(Zn, La) co-substituted perovskite CaTiO3 (1 Zn on Ti sites and 2 La on Ca sites per 8 formula units), minimum-energy configuration among those sampled, fully optimized, P1 symmetry, a ≤ b ≤ c in pseudocubic notation
functional: PBEsol
remark: not checked against measurements; the perovskite cell's tilts and polarity may come from its cation order; includes local shifts around the defects
average Ti polar off-centering along a: 0.001 Å
average polar shift of Ti in the b direction: 0.009 Å
average polar shift of Ti in the c direction: 0.066 Å

O-vacancy–2H complex near the interface of an orthorhombic Hf0.5Zr0.5O2(100) layer on amorphous SiO2, in o-Hf0.5Zr0.5O2, 5.9 Å away from interface 1
functional: HSE06
remark: one site in one model
net spin moment of the cell at charge -1: 1 μB
maximum on-site spin moment from Hirshfeld partitioning, on Zr, charge state -1: 0.49 μB